Calculations on the H-transfer step from adsorbed CH2C(CH)CH2 to the Mo(111) surface, CH2C(CH)CH2* → CH2C(C)CH2* + H* with harmonic transition-state theory on RPBE//rev-vdW-DF2 yield a log10 of the rate constant of the forward reaction in s⁻¹ at 200 °C of 9.4, a log10 of the rate constant of the forward reaction in s⁻¹ at 300 °C of 10.0, a log10 of the rate constant of the forward reaction in s⁻¹ at 400 °C of 10.5 and a log10 of the reverse rate coefficient in s⁻¹ per surface site at 300 °C, for unit coverages of the reacting species of 5.4.

Calculations on the reaction La(acac)2* + F* + Hacac(g) → La(acac)3* + HF(g) at a top La atom (originally bonded to 9 F) on LaF3(0001) surface (1.33 nm² surface cell) with HSE06-D3(BJ)//r2SCAN+rVV10 (remark: not checked against measurements; a state may be metastable) yield a ligand uptake energy (negative = exothermic) of 0.50 eV.

Calculations on Gd- and Ta-codoped o-ZrO2 (Pca2₁), Gd at 6.25% and Ta at 6.25% of the cation sublattice (fully relaxed, one Zr28Gd2Ta2O64 special quasirandom structure (SQS), single-domain, x_1 along the long axis and x_3 along P, with P referenced to fluorite) with DFT-PBEsol (remark: not checked against measurements) yield a piezoelectric strain constant d33 of -2.8 pm/V, a piezoelectric strain constant d31 of -2.7 pm/V, a piezoelectric strain constant d32 of -2.8 pm/V, a piezoelectric strain constant d15 of -3.1 pm/V, a piezoelectric strain constant d24 of 10.3 pm/V and a substrate-clamped piezoelectric response d33,f along c of -4.64 pm/V.

With r2SCAN+rVV10//rev-vdW-DF2, we obtain for the elementary step Ti(C6H6)* → Ti* + C6H6* on the Al-terminated Al3Ti(110) slab (remark: this method puts whole depositions too far uphill) a reaction energy at infinite separation of the adsorbed species of 1.87 eV.

With HSE06 on r2SCAN geometries, we obtain for the 30° Shockley partial dislocation in BP (space group F-43m) (Burgers vector 1/6⟨112⟩, line along ⟨110⟩, glide plane (111), core structure: shuffle set, without the glide set's core column, dipole array with cores 15 Å apart) (remark: this method missed its lab check) a highest occupied electronic state of the two cores, referenced to the bulk valence band edge (bulk E_g = 1.96 eV) of 0.42 eV and a lowest unoccupied level relative to the bulk VBM (over both cores, bulk band gap 1.96 eV) of 1.10 eV.

With ωB97M-V//ωB97X-D3(BJ), we obtain for the gas-phase dissociation Zr(MeCp)2⁻ → Zr(MeCp)⁻ + MeCp (remark: not checked against measurements; spin-contaminated) a ΔE of dissociation at 0 K of 4.48 eV.

With r2SCAN + harmonic transition-state theory, we obtain for a vacant O site near the interface of amorphous Al2O3 on bixbyite-phase In2O3(001) (1.9 Å into the amorphous Al2O3 from interface 1, total charge +1, reaction: H in the O vacancy → the vacancy + H on a nearby anion) (remark: one path at one site in one model; only H's modes are counted; no tunnelling; not checked against measurements) a ratio of forward rate constants for H and D, k_f(H)/k_f(D), at 125 °C of 1.7, a ratio of forward rate constants for H and D, k_f(H)/k_f(D), at 400 °C of 1.5, a deuterium kinetic isotope effect (k_H/k_D) for the backward reaction at 125 °C of 3.4 and a deuterium kinetic isotope effect (k_H/k_D) for the backward reaction at 400 °C of 2.2.

With PBE0-D3(BJ)/SMD//B3LYP-D4, we obtain for water-induced Si–Si bond scission in the Si(SiH3)2F-SiH3 cluster model of silicon in aqueous solution (associative pathway in pure water, 3 extra explicit H2O) (remark: this method missed its lab check; the change with temperature is unreliable) a log10 of the Eyring rate constant per bond (s⁻¹) in pure water at 80 °C of -3.3 and a log10 of the Eyring rate constant per bond (s⁻¹) in pure water at 160 °C of -1.8.

Calculations on a Cl atom (bonded to Mo) of intact adsorbed MoCl5 on bare Ru(0001) surface (adsorbate coverage of 0.99 per nm²) with r2SCAN ΔSCF on r2SCAN+rVV10 geometries (remark: not checked against measurements; a charge-transfer final state, so the main line may lie higher) yield a Cl 2p3/2 core-electron binding energy shift (ΔCEBE) relative to Cl bound to H in an isolated HCl molecule once the adsorbate-free substrate's work function is added of -5.15 eV and an electronic relaxation part of the work-function-corrected chlorine 2p3/2 XPS shift vs. Cl attached to H in HCl vapour (Φ of the adsorbate-free surface added) of -3.99 eV.

With r2SCAN-D4//ωB97X-D3(BJ), we obtain for the gas-phase dissociation Nb(NtBu)(NEt2)2 → Nb(NtBu)(NEt2) + NEt2 (remark: not checked against measurements; a ground state's spin is unsure) a bond dissociation energy at 0 K of 3.70 eV.

Calculations on substitutional O (OSi) in Si (most stable geometry for each charge state) with DFT (r2SCAN) yield a defect relaxation volume in charge state +1 at E_F = E_VBM of -4.8 Å^3, a relaxation volume of the defect with charge +1, electron chemical potential at the CBM of -7.7 Å^3, a (dE_f/dε_∥)_min over orientations, (001) biaxial strain, tension positive, q = +1, E_F = E_VBM of -16 meV/%, a maximum dE_f/dε over defect orientations for biaxial tensile strain in the (001) plane, q = +1, E_F at the VBM of 142 meV/%, a strain derivative of the defect formation energy for uniaxial stress along [110] (tensile strain positive), charge state +1, E_F at the VBM, minimum over defect orientations of -7 meV/% and a maximum strain derivative of the defect formation energy over orientations, uniaxial tension along [110], charge state +1, Fermi level at the VBM of 122 meV/%.

Calculations on H interstitial in 1:4:1 (In:Ga:Zn) amorphous In-Ga-Zn oxide (realization no. 8 of the 174-atom cell) with HSE06 + transition-state theory with r2SCAN prefactors (remark: a learned potential made the glass; the activation energy is too high, to judge by measurements) yield a log₁₀ D_eff (cm² s⁻¹) at 100 °C, accounting for trapping in charge state -1, with the Fermi level at the conduction-band minimum of -20.2, a log₁₀ D_eff (cm² s⁻¹) at 200 °C, accounting for trapping in charge state -1, with the Fermi level at the conduction-band minimum of -16.0, a log₁₀ D_eff (cm² s⁻¹) at 300 °C, accounting for trapping in charge state -1, with the Fermi level at the conduction-band minimum of -13.2 and a log₁₀ D_eff (cm² s⁻¹) at 400 °C, accounting for trapping in charge state -1, with the Fermi level at the conduction-band minimum of -11.3.

With r2SCAN+rVV10, we obtain for B(OiPr)3 adsorbed on bare Cu(111) (intact molecule, surface coverage 0.67 nm^-2) a surface distortion energy of 0.00 eV, an energy cost of distorting the adsorbate from its free geometry to its adsorbed geometry of 0.15 eV, an interaction energy of the deformed adsorbate and surface of -1.21 eV and an E_c^nl contribution to E_ads of -0.82 eV.

With LDA on r2SCAN+rVV10 geometries, we obtain for a short-circuited SrRuO3/BaTiO3/SrRuO3 (001) capacitor with a tetragonal P4mm film and RuO2-terminated electrodes (17 cation planes thick, ending in BaO, cubic perovskite SrRuO3 strained to fit the film, abrupt single-domain model, with Sr in place of all the outermost cations at its top interface, polarized toward the top interface) (remark: not checked against measurements; sensitive to spin; a band edge may be pinned at the Fermi level) an out-of-plane E-field in the film (negative if depolarizing) of -2.1 MV/cm.

Calculations on manganese at a coherent Σ3 (111)[1-10] twin boundary in face-centered cubic rhodium (substituted for Rh, areal solute concentration 1.33 atoms/nm²) with PBEsol + Landauer transport (remark: the same calculation in r2SCAN missed its lab check on pure metals' clean boundaries; what a magnetic solute adds depends strongly on the functional; may not be converged) yield a change in specific resistance relative to the clean grain boundary of 0.0413 fΩ m², a RA of 0.119 fΩ m², a mean electron reflectivity of 20.8 % and an area-normalised Landauer conductance, G/A of 1.742 ×10¹⁵ S/m².

With r2SCAN+rVV10, we obtain for P42/nmc ZrO2 with 6.25 cation% Ce layered plane by plane into adjacent cation planes normal to the polar phase's b-axis (unstrained Zr30Ce2O64 supercell) a mass density ρ of 6.171 g/cm3 and an effective IR-active phonon frequency of 212 1/cm.